formula & symmetry & system & functional & remark & defect formation energy [eV] \\
\hline
Y3Ir7Ni2 & C2/m & neutral Ir vacancy (7-fold site), 36-atom cell, from the pure elements & vdW-DF3-opt2 & doubtful: it includes the strain energy of another functional's geometry & 1.97 \\
HfCoAl2 & P4/mmm & neutral B interstitial, 32-atom cell, from the pure elements & DFT (PBEsol) & - & 0.53 \\
La$_{4}$SnAsS$_{2}$ & P2/m, no. 10 & neutral missing lanthanum atom (v$_{La}$) (next to 1 As, 3 S and 2 Sn), 32-site supercell, all Δμ = 0 relative to the elemental phases & MACE-MPA-0 (machine-learned potential) & - & 3.31 \\
CaYNi$_{2}$As$_{2}$ & P6$_{3}$/mmc, no. 194 & neutral antisite calcium on the arsenic sublattice (Ca$_{As}$), 36-site supercell, all Δμ = 0 relative to the elemental phases & DFT (r2SCAN) & - & 4.78 \\
Sc6C2PSe3 & P-1 & neutral Sc vacancy (next to 2 C, 1 P and 3 Se), 36-atom cell, from the pure elements & SevenNet-l3i5 (machine-learned potential) & - & 4.20 \\
InGa$_{2}$AlSb$_{4}$ & P-4m2, no. 115 & neutral antisite aluminum on the antimony sublattice (Al$_{Sb}$) (next to 2 Ga and 2 In), 32-site supercell, all Δμ = 0 relative to the elemental phases & DFT (r2SCAN) & - & 1.67 \\
Si3C2Ge & P-4m2 & neutral F interstitial, 48-atom cell, from the pure elements & vdW-DF2 & doubtful: it includes the strain energy of another functional's geometry & -1.55 \\
Be$_{12}$Nb & I4/mmm, no. 139 & neutral missing beryllium atom (v$_{Be}$) (14-fold site), 52-atom cell, Nb-rich growth conditions & BLYP & doubtful: it includes the strain energy of another functional's geometry & 1.06 \\
Mn6N & C2/m & neutral N interstitial, 28-atom cell, Mn-rich & DFT (LDA) & doubtful: it includes the strain energy of another functional's geometry & 0.20 \\
Ag$_{5}$Zn$_{2}$Ga$_{4}$ & P-1, no. 2 & neutral missing silver atom (v$_{Ag}$) (site 2 of 3), 33-site supercell, all Δμ = 0 relative to the elemental phases & DFT (r2SCAN) & - & 0.48 \\
PuCo2Si2 & Fmmm & neutral Si vacancy, 30-atom cell, from the pure elements & rVV10 & doubtful: it includes the strain energy of another functional's geometry & 3.37 \\
D019 Mg$_{3}$Y & - & neutral interstitial hydrogen atom (H$_{i}$), 24-atom cell, Mg-rich growth conditions & MACE-MPA-0 (machine-learned potential) & - & -0.47 \\
Mg$_{3}$Y$_{2}$Si$_{3}$N$_{8}$ & Pm, no. 6 & neutral yttrium self-interstitial (Y$_{i}$), 32-site supercell, all Δμ = 0 relative to the elemental phases & r²SCAN+D3(BJ) & doubtful: it includes the strain energy of another functional's geometry & 2.33 \\
Ba$_{2}$YAg$_{3}$Bi$_{4}$ & P-4m2, no. 115 & neutral missing bismuth atom (v$_{Bi}$) (site 1 of 3), 30-site supercell, all Δμ = 0 relative to the elemental phases & PET-OMat-S (machine-learned potential) & - & 0.61 \\
Sc4Pt2PdAg & R-3m & neutral Ag vacancy, 32-atom cell, from the pure elements & DFT (r2SCAN) & - & 0.44 \\
CaH$_{2}$CdO$_{2}$Cl$_{2}$ & P3m1, no. 156 & neutral antisite cadmium on the calcium sublattice (Cd$_{Ca}$), 32-site supercell, all Δμ = 0 relative to the elemental phases & hybrid DFT (HSE06) & - & 4.14 \\
Y$_{3}$NiGa$_{3}$Sn$_{2}$ & P31m, no. 157 & neutral antisite gallium on the tin sublattice (Ga$_{Sn}$), 27-site supercell, all Δμ = 0 relative to the elemental phases & r²SCAN+SOC & doubtful: it includes the strain energy of another functional's geometry & -0.11 \\
Chevrel-phase YMo$_{6}$Se$_{8}$ & - & neutral yttrium self-interstitial (Y$_{i}$), 30-site supercell, all Δμ = 0 relative to the elemental phases & DFT (PBEsol) & - & -0.44 \\
HgZnSTe & P3m1, no. 156 & neutral missing tellurium atom (v$_{Te}$) (site 3 of 3), 36-site supercell, all Δμ = 0 relative to the elemental phases & DFT (LDA) & doubtful: it includes the strain energy of another functional's geometry & 1.54 \\
ordered SnS$_{0.5}$Se$_{0.5}$ & R3m, no. 160 & neutral missing tin atom (v$_{Sn}$) (next to 3 S), 28-site supercell, all Δμ = 0 relative to the elemental phases & hybrid DFT (HSE06) & doubtful: it includes the strain energy of another functional's geometry & 0.74 \\
Zr$_{2}$TiSn & P4/mmm, no. 123 & neutral antisite titanium on the tin sublattice (Ti$_{Sn}$), 32-site supercell, all Δμ = 0 relative to the elemental phases & rMS-RPBEl & doubtful: it includes the strain energy of another functional's geometry & 1.56 \\
ordered Zr$_{0.75}$Ti$_{0.25}$As & P3m1, no. 156 & neutral missing titanium atom (v$_{Ti}$), 32-site supercell, all Δμ = 0 relative to the elemental phases & SG4 & doubtful & 2.67 \\
KCdBiCl$_{6}$ & P312, no. 149 & neutral missing chlorine atom (v$_{Cl}$), 27-site supercell, all Δμ = 0 relative to the elemental phases & DFT (PBEsol) & - & 2.91 \\
La$_{3}$PSe$_{2}$ & C2/m, no. 12 & neutral missing selenium atom (v$_{Se}$) (site 2 of 3), 36-site supercell, all Δμ = 0 relative to the elemental phases & DFT (PBEsol) & - & 4.59 \\